We ran optB88-vdW//rev-vdW-DF2 on COOH adsorbed on Mo(110) precovered with 1.1 PhMe per nm² (lateral cell area: 1.75 nm²) (remark: the same calculation in rev-vdW-DF2 missed its lab check on clean surfaces; the clean surface's cell may differ in width) and found that its change in adsorption energy from the clean surface (positive if weaker) is -0.05 eV. We ran RPBE//rev-vdW-DF2 on atomic H adsorbed on Si-terminated CoSi2(111) precovered with 1.3 iPr-amd per nm² (1.49 nm² cell, iPr-amd: N,N'-diisopropylacetamidinate) (remark: the same calculation in rev-vdW-DF2 missed its lab check on clean surfaces; the clean surface's cell may differ in width) and found that its change in adsorption energy from the clean surface (positive if weaker) is 0.03 eV.